Computed values

## Al₅N₃As₂ (C2, No. 5)
PBEsol results
formation enthalpy: -0.8 eV per atom

## SrMgS₂O₈ (R3̄, No. 148)
r2SCAN results
formation enthalpy: -2.3 eV per atom

## Al6PAs2Sb3 (Cm)
LDA results
remark: doubtful: it includes the strain energy of another functional's geometry
formation enthalpy: -0.3 eV per atom

## MnPd₂Al₄ (R3̄m, No. 166)
PBEsol results
formation enthalpy: -0.6 eV per atom

## In2SnGeTe4 (P2/m)
WC results
remark: doubtful: it includes the strain energy of another functional's geometry
formation enthalpy: -0.2 eV per atom

## MgSc₂ZrO (P4/mmm, No. 123)
vdW-DF-C09 results
remark: doubtful: it includes the strain energy of another functional's geometry
formation enthalpy: -1.3 eV per atom

## Ga3Al2N2P3 (Cm)
r2SCAN results
formation enthalpy: -0.6 eV per atom

## Mn₂Co₃GaS₈ (R3̄m, No. 166)
LDA results
remark: not the ground state; doubtful: it includes the strain energy of another functional's geometry
formation enthalpy: -0.7 eV per atom

## B4NPAs2 (P-4m2)
SCAN results
formation enthalpy: -0.1 eV per atom

## IrGa2 (C2/m)
MACE-MPA-0 (machine-learned potential) results
formation enthalpy: -0.4 eV per atom

## Ni₃Cu₂Co₂ (C2/m, No. 12)
MACE-MPA-0 (machine-learned potential) results
formation enthalpy: 0.0 eV per atom

## Li₃Bi (P6₃/mmc, No. 194)
r2SCAN results
formation enthalpy: -0.7 eV per atom
measured: Li3Bi (Fm-3m): formation enthalpy = -232.3 kJ/mol